Calculated properties

Q: What does r2SCAN-D4/SMD//B3LYP-D4 with 12 explicit outer waters give for the reaction [Cu(C₃H₃O₄)(H₂O)₂](aq) ⇌ [Cu(C₃H₂O₄)(H₂O)₂]⁻(aq) + H⁺(aq) (ligand, in any protonation state: malonate) (remark: the same calculation in ωB97M-V/SMD missed its lab check; the method's mean absolute error on like measurements is 2.6 log units)?
A: The acid ionization constant (pK_a) at 25 °C is 0.3.

Q: What does ωB97M-V/C-PCM//B3LYP-D4 with no outer waters and a literature proton hydration energy give for the aqueous equilibrium HS⁻ ⇌ S²⁻ + H⁺ (ligand, in any protonation state: sulfide) (remark: the same calculation in ωB97M-V/SMD missed its lab check)?
A: The acid ionization constant (pK_a) at 25 °C is 32.6.

Task: estimate the PBE0-D3(BJ)/SMD//B3LYP-D4 with 12 explicit outer waters result for the aqueous equilibrium [Pd(OH)(H2O)3]⁺ ⇌ [Pd(OH)2(H2O)2] + H⁺ (remark: the same calculation in ωB97M-V/SMD missed its lab check; the method's mean absolute error on like measurements is 2.2 log units).
Answer: acid ionization constant (pK_a) at 25 °C 3.7

Q: What does PBE0-D3(BJ)/SMD//B3LYP-D4 with no outer waters and a literature proton hydration energy give for the acid ionization of [MoO₂F₂(H₂O)₂] to [MoO₂F₂(OH)]⁻ and H⁺ with loss of H₂O in aqueous solution (remark: the same calculation in ωB97M-V/SMD missed its lab check; the method's mean absolute error on like measurements is 4.1 log units)?
A: The acid ionization constant (pK_a) at 25 °C is 1.2.

Task: estimate the r2SCAN-D4/SMD//B3LYP-D4 with 12 explicit outer waters result for the ionic dissociation of C₄H₄O₄ in liquid H2O yielding C₄H₃O₄⁻ + H⁺ (ligand, in any protonation state: maleate) (remark: the method's mean absolute error on like measurements is 2.0 log units).
Answer: acid ionization constant (pK_a) at 25 °C 1.0

Q: What does PBE0-D3(BJ)/SMD//B3LYP-D4 with 12 explicit outer waters give for the aqueous protolytic equilibrium [Pd(C₂H₃N₃)(H₂O)₃]²⁺ ⇄ [Pd(C₂H₃N₃)(OH)(H₂O)₂]⁺ + H⁺ (ligand, in any protonation state: 1,2,4-triazole) (remark: the same calculation in ωB97M-V/SMD missed its lab check; the method's mean absolute error on like measurements is 2.2 log units)?
A: The acid ionization constant (pK_a) at 25 °C is 3.6.

Task: estimate the PBE0-D3(BJ)/SMD//B3LYP-D4 with 12 explicit outer waters result for the aqueous protolytic equilibrium [GaF(H₂O)₅]²⁺ ⇄ [GaF(OH)(H₂O)₄]⁺ + H⁺ (remark: the same calculation in ωB97M-V/SMD missed its lab check; the method's mean absolute error on like measurements is 2.2 log units).
Answer: acid ionization constant (pK_a) at 25 °C 3.1

Q: What does ωB97M-V/SMD//B3LYP-D4 with no outer waters and a literature proton hydration energy give for the reaction [Ru(H₂O)₆]³⁺ ⇌ [Ru(OH)(H₂O)₅]²⁺ + H⁺ in aqueous solution (remark: this method missed its lab check; the method's mean absolute error on like measurements is 4.1 log units)?
A: The acid ionization constant (pK_a) at 25 °C is -7.1 and the standard Gibbs free energy of reaction at 25 °C is -40.7 kJ/mol.

Q: What does r2SCAN-D4/SMD//B3LYP-D4 with no outer waters and a literature proton hydration energy give for the loss of H⁺ and 2 H₂O from [Fe(OH)₃(H₂O)₃] to form [Fe(OH)₄]⁻ in water (remark: the same calculation in ωB97M-V/SMD missed its lab check; the method's mean absolute error on like measurements is 4.0 log units)?
A: The acid ionization constant (pK_a) at 25 °C is 2.6.

Q: What does LC-ωPBE-D3(BJ)/SMD//B3LYP-D4 with no outer waters and a literature proton hydration energy give for the solution-phase equilibrium [Ge(C₆H₅O₇)(OH)₂(H₂O)]⁻ ⇄ [Ge(C₆H₄O₇)(OH)₂(H₂O)]²⁻ + H⁺ (solvent: water) (ligand, in any protonation state: citrate) (remark: the same calculation in ωB97M-V/SMD missed its lab check; the method's mean absolute error on like measurements is 4.1 log units)?
A: The acid ionization constant (pK_a) at 25 °C is 8.0.

Q: What does r2SCAN-D4/SMD//B3LYP-D4 with no outer waters and a literature proton hydration energy give for the aqueous protolytic equilibrium [In(H₂PO₄)(H₂O)₅]²⁺ ⇄ [In(HPO₄)(H₂O)₅]⁺ + H⁺ (ligand, in any protonation state: phosphate) (remark: the same calculation in ωB97M-V/SMD missed its lab check; the method's mean absolute error on like measurements is 4.0 log units)?
A: The acid ionization constant (pK_a) at 25 °C is -0.2.

Q: What does ωB97M-V/C-PCM//B3LYP-D4 with no outer waters and a literature proton hydration energy give for the reaction [TaF₂(OH)₃(H₂O)](aq) ⇌ [TaF₂(OH)₄]⁻(aq) + H⁺(aq) (remark: the same calculation in ωB97M-V/SMD missed its lab check)?
A: The acid ionization constant (pK_a) at 25 °C is 1.7.

Task: estimate the DLPNO-CCSD(T)/CBS//B3LYP-D4 plus ωB97M-V/SMD solvation with no outer waters and a literature proton hydration energy result for the formation of neutral [Sn(HPO₄)(H₂O)₃] plus H₂O and H⁺ from the [Sn(H₂PO₄)(H₂O)₄]⁺ cation in water (ligand, in any protonation state: phosphate) (remark: the same calculation in ωB97M-V/SMD missed its lab check; the method's mean absolute error on like measurements is 4.4 log units).
Answer: acid ionization constant (pK_a) at 25 °C -0.5

Task: estimate the PBE0-D3(BJ)/SMD//B3LYP-D4 with no outer waters and a literature proton hydration energy result for the formation of neutral [Ni(C₂H₆O₇P₂)(H₂O)₄] plus H₂O and H⁺ from the [Ni(C₂H₇O₇P₂)(H₂O)₅]⁺ cation in water (ligand, in any protonation state: 1-hydroxyethane-1,1-diphosphonate) (remark: the same calculation in ωB97M-V/SMD missed its lab check; the method's mean absolute error on like measurements is 4.1 log units).
Answer: acid ionization constant (pK_a) at 25 °C -3.1

Q: What does ωB97M-V/C-PCM//B3LYP-D4 with no outer waters and a literature proton hydration energy give for the reaction [PdCl(H₂O)₃]⁺(aq) ⇌ [PdCl(OH)(H₂O)₂](aq) + H⁺(aq) (remark: the same calculation in ωB97M-V/SMD missed its lab check)?
A: The acid ionization constant (pK_a) at 25 °C is -2.4.

Task: estimate the ωB97M-V/SMD//B3LYP-D4 with 12 explicit outer waters result for the formation of [BiCl(OH)(H₂O)₄]⁺(aq) from [BiCl(H₂O)₇]²⁺(aq) with release of H⁺ and 2 H₂O into solution (remark: this method missed its lab check; the method's mean absolute error on like measurements is 1.6 log units).
Answer: acid ionization constant (pK_a) at 25 °C 2.2 and standard Gibbs free energy of reaction at 25 °C 12.3 kJ/mol

Q: What does ωB97M-V/SMD//B3LYP-D4 with 12 explicit outer waters give for the aqueous equilibrium [Hf(OH)5(H2O)]⁻ ⇌ [Hf(OH)6]²⁻ + H⁺ (remark: this method missed its lab check; the method's mean absolute error on like measurements is 1.6 log units; a structure keeps a stray imaginary mode)?
A: The acid ionization constant (pK_a) at 25 °C is 9.3 and the standard Gibbs free energy of reaction at 25 °C is 52.8 kJ/mol.

Task: estimate the r2SCAN-D4/SMD//B3LYP-D4 with no outer waters and a literature proton hydration energy result for the reaction [AuCl₂(H₂O)₂]⁺(aq) ⇌ [AuCl₂(OH)(H₂O)](aq) + H⁺(aq) (remark: the same calculation in ωB97M-V/SMD missed its lab check; the method's mean absolute error on like measurements is 4.0 log units).
Answer: acid ionization constant (pK_a) at 25 °C -7.9

Task: estimate the ωB97M-V/SMD//B3LYP-D4 with no outer waters and a literature proton hydration energy result for the aqueous protolytic equilibrium [Pt(OH)₂(H₂O)₄]²⁺ ⇄ [Pt(OH)₃(H₂O)₃]⁺ + H⁺ (remark: this method missed its lab check; the method's mean absolute error on like measurements is 4.1 log units).
Answer: acid ionization constant (pK_a) at 25 °C -9.1 and standard Gibbs free energy of reaction at 25 °C -51.7 kJ/mol

Task: estimate the DLPNO-CCSD(T)/CBS//B3LYP-D4 plus ωB97M-V/SMD solvation with no outer waters and a literature proton hydration energy result for the reaction [WO₂(C₄H₄O₆)(OH)]⁻ + H₂O ⇌ [WO₂(C₄H₃O₆)(OH)(H₂O)]²⁻ + H⁺ in aqueous solution (ligand, in any protonation state: L-tartrate) (remark: the same calculation in ωB97M-V/SMD missed its lab check; the method's mean absolute error on like measurements is 4.4 log units).
Answer: acid ionization constant (pK_a) at 25 °C 4.8

Q: What does r2SCAN-D4/SMD//B3LYP-D4 with 12 explicit outer waters give for the ionic dissociation of C₅H₉NO₄ in liquid H2O yielding C₅H₈NO₄⁻ + H⁺ (ligand, in any protonation state: L-glutamate) (remark: the method's mean absolute error on like measurements is 2.0 log units)?
A: The acid ionization constant (pK_a) at 25 °C is 2.3.

Q: What does DLPNO-CCSD(T)/CBS//B3LYP-D4 plus ωB97M-V/SMD solvation with no outer waters and a literature proton hydration energy give for the aqueous equilibrium [Ge(OH)(H2O)3]⁺ ⇌ [Ge(OH)2(H2O)] + H2O + H⁺ (remark: the same calculation in ωB97M-V/SMD missed its lab check; the method's mean absolute error on like measurements is 4.4 log units)?
A: The acid ionization constant (pK_a) at 25 °C is -4.0.

Task: estimate the PBE0-D3(BJ)/SMD//B3LYP-D4 with 12 explicit outer waters result for the solution-phase equilibrium [VO₂(OH)₂]⁻ ⇄ [VO₃(OH)]²⁻ + H⁺ (solvent: water) (remark: the same calculation in ωB97M-V/SMD missed its lab check; the method's mean absolute error on like measurements is 2.2 log units).
Answer: acid ionization constant (pK_a) at 25 °C 7.2

Q: What does ωB97M-V/C-PCM//B3LYP-D4 with no outer waters and a literature proton hydration energy give for the reaction [Co(C₂O₄)(H₂O)₄](aq) ⇌ [Co(C₂O₄)(OH)(H₂O)₃]⁻(aq) + H⁺(aq) (ligand, in any protonation state: oxalate) (remark: the same calculation in ωB97M-V/SMD missed its lab check)?
A: The acid ionization constant (pK_a) at 25 °C is 11.4.